Computed values

compound, symmetry, case, functional, remark, result
an extra Ir atom in amorphous InGaZnO4, -, Fermi level at mid-gap, PBEsol on r²SCAN geometries, not checked against measurements; a learned potential made the glass; charge or spin leaves the guest in some cells, energetically favored charge state 3 e
"interstitial Ir in organosilicate glass (SiCOH), CH3/Si = 1/3", -, E_F at midgap, PBEsol on r²SCAN geometries, not checked against measurements; the glass is a bond-switching model, energetically favored charge state 0.00 e
hexagonal GaN, P63mc, "Sn replacing Ga at an edge-type threading dislocation with an a-type Burgers vector, Burgers vector 1/3⟨11-20⟩, line along [0001], glide plane (1-100), core structure: 8 ring, one defect per 10.4 Å of line", HSE06 on r²SCAN geometries, not checked against measurements, "most stable charge state at the dislocation core with the Fermi level at mid-gap 1 e; stable q (bulk site, E_F − E_V = E_g/2) 1 e; charge transition level ε(+1/-1) at the dislocation core, relative to the bulk VBM 1.99 eV"
cubic GaP, F-43m, "O_P at the P core of the 30° Shockley partial dislocation, Burgers vector 1/6⟨112⟩, line along ⟨110⟩, glide plane (111), core structure: glide set, with its core atoms paired along the line, one defect per 15.4 Å of line", HSE06 on r²SCAN geometries, not checked against measurements, "most stable charge state at the dislocation core with the Fermi level at mid-gap -1 e; stable q (bulk site, E_F − E_V = E_g/2) 1 e; bulk defect level (+1/0) above E_v 1.39 eV; bulk defect level (0/-1) above E_v 1.48 eV"
single Mn impurity in porous organosilicate glass (SiCOH) with methyl groups numbering two-thirds of the Si atoms, -, E_F at midgap, PBEsol on r²SCAN geometries, not checked against measurements; the glass is a bond-switching model; a higher charge may be more stable; no lower charge was tried, energetically favored charge state 0.00 e
Co interstitial in a-Zr2Al2O7, -, E_F at midgap, DD-PBE0 on r²SCAN geometries, not checked against measurements; a learned potential made the glass, energetically favored charge state 2 e
an extra In atom in hydrogenated amorphous silicon carbonitride (SiCN:H) with 21% H, -, Fermi level at mid-gap, HSE06 on r²SCAN geometries, "not checked against measurements; the glass is a bond-switching model; the cell was lower at charge 0, which isn't counted; the guest binds to a flaw of the glass in some cells", energetically favored charge state 1 e
cubic Si, Fd-3m, "Pt interstitial at the 90° Shockley partial dislocation, Burgers vector 1/6⟨112⟩, line along ⟨110⟩, glide plane (111), core structure: glide set, with the single-period reconstruction, one defect per 15.4 Å of line", HSE06 on r²SCAN geometries, not checked against measurements, "most stable charge state at the dislocation core with the Fermi level at mid-gap 0.00 e; stable q (bulk site, E_F − E_V = E_g/2) 0.00 e; charge transition level ε(+1/0) at the dislocation core, relative to the bulk VBM 0.16 eV; charge transition level ε(0/-2) at the dislocation core, relative to the bulk VBM 0.91 eV"